1. LiNbO2 [P63/mmc]: DFT-PBEsol E_form -2.5 eV atom⁻¹